DFT results

Crystal & Symmetry & System & Theory & Remark & WF [eV] \\
\hline
SrMg4Ag2(001) slab & P42/mnm & slab thickness = 4.6 Å & HSE06 & doubtful & 3.41 \\
Ba2PtAuAl4 & - & (010) film, about 8 Å thick (on the ordered crystal's own axes), with Ga for the outermost Al & HSE06 & - & 3.68 \\
Ba2Zn(101) slab & I4/mcm & slab thickness = 13.7 Å & r²SCAN & - & 2.41 \\
Hf7Zr3(100) slab & Immm & slab thickness = 9.6 Å & r²SCAN & - & 4.19 \\
NiZn13 & C2/m & (100) surface, 10.4 Å film & PBEsol & - & 4.55 \\
Ca2In & Pnma & (010) surface, 5.3 Å film & rev-vdW-DF2 & - & 2.85 \\
Ta4WSe10 & - & Bi_Ta defect (site 4 of 4) in a sheet, site fraction 1/8 & PBEsol & - & 5.34 \\
Nb5Au(100) slab & Cmmm & slab thickness = 6.9 Å & vdW-DF3-opt1 & - & 4.70 \\
TaW2Mo(110) slab & Fm-3m & slab thickness = 6.7 Å & PBEsol & - & 4.80 \\
GaSb & - & (100) thin film, thickness: approx. 14 Å & LDA & - & 4.54 \\
Nb2Cu3Al(10-10) slab & P63/mmc & slab thickness = 12.8 Å & PBEsol & - & 4.08 \\
LaAgAsF & - & (100) thin film, ≈8-Å-thick layer with the outermost F substituted by H, indices in the ordered crystal's lattice basis & r²SCAN & - & 3.61 \\
CoPd3Ni4(100) slab & I4/mmm & slab thickness = 3.7 Å & HSE06 & doubtful: the cells may be in different spin or electronic states, so their differences needn't come from the stated change & 4.67 \\
VHf3NbC5 & - & (010) thin film, ≈9-Å-thick layer with the outermost Nb substituted by Ta, indices in the ordered crystal's lattice basis & r²SCAN & - & 3.74 \\
Mo3Ge2Si4(110) slab & I4/mmm & slab thickness = 9.1 Å & r²SCAN & - & 4.20 \\
CoPt2Cu(100) slab & I4/mmm & slab thickness = 7.6 Å & v2-sregTM & - & 5.15 \\
SrZnGa(11-20) slab & P63/mmc & slab thickness = 4.5 Å & PBEsol & - & 3.12 \\
Hf2In5 & P4/mbm & (100) surface, 5.1 Å film & HSE06 & - & 4.21 \\
Mn2Fe3Co2 & - & (110) film, about 11 Å thick (on the ordered crystal's own axes), with Pd for the outermost Co & r²SCAN & doubtful & 4.45 \\
LaIrAl3 & - & (100) thin film, about 9 Å thick, with germanium in place of the outermost aluminum & PBEsol & - & 4.04 \\
TaNi5(110) slab & C2/m & slab thickness = 12.8 Å & r²SCAN & - & 4.79 \\
RhCoZnAl(110) slab & F-43m & slab thickness = 4.1 Å & HSE06 & - & 4.41 \\
LaRhGe(001) slab & C2/m & slab thickness = 10.4 Å & r2SCAN+SOC & - & 2.52 \\
InSn3 & P63/mmc & (0001) surface, 8.2 Å film & HSE06 & - & 3.75 \\